First-principles data

Formula & Space group & Method & Tc within anisotropic Migdal-Eliashberg theory at the r2SCAN level [K] & experiment \\
\hline
orthorhombic Ca$_{2}$Pt$_{2}$Cu & No. 71 & anisotropic Eliashberg theory in r2SCAN & 0.0 & - \\
orthorhombic Sc$_{4}$Ga$_{3}$Sn & No. 44 & anisotropic Eliashberg theory in r2SCAN & 0.0 & - \\
Sc2Mg2Ag & I4/mmm & anisotropic Eliashberg theory in r2SCAN & 0.1 & - \\
monoclinic ScTi$_{4}$N$_{5}$ & No. 12 & anisotropic Eliashberg theory in r2SCAN & 6.3 & - \\
hexagonal SrIn$_{5}$ & No. 191 & anisotropic Eliashberg theory in r2SCAN & 4.8 & - \\
CuS2 & Pa-3 & anisotropic Eliashberg theory in r2SCAN & 1.6 & superconducting temperature 1.53 K \\
orthorhombic Ta$_{3}$Mo$_{5}$ & No. 71 & anisotropic Eliashberg theory in r2SCAN & 0.0 & - \\
monoclinic Ti$_{2}$V$_{3}$C$_{5}$ & No. 12 & anisotropic Eliashberg theory in r2SCAN & 12.4 & - \\
orthorhombic Sr$_{2}$Pt$_{4}$In$_{3}$ & No. 64 & anisotropic Eliashberg theory in r2SCAN & 0.3 & - \\
L12 MgAg$_{3}$ & - & anisotropic Eliashberg theory in r2SCAN & 0.0 & - \\
tetragonal Pr$_{2}$Ni$_{2}$In & No. 127 & anisotropic Eliashberg theory in r2SCAN & 1.0 & - \\
Sc3Zr5N8 & R-3m & anisotropic Eliashberg theory in r2SCAN & 6.7 & - \\
orthorhombic MgPd$_{2}$ & No. 62 & anisotropic Eliashberg theory in r2SCAN & 0.0 & - \\
Th3P4-type La$_{3}$S$_{4}$ & - & anisotropic Eliashberg theory in r2SCAN & 16.6 & superconducting temperature 8.2 K (Th3P4 type) \\
ScRuB2 & Pnma & anisotropic Eliashberg theory in r2SCAN & 11.3 & - \\
Nb2N & P-3m1 & anisotropic Eliashberg theory in r2SCAN & 3.5 & Nb2N (hexagonal, P63/mmc): superconducting temperature 8.6 K \\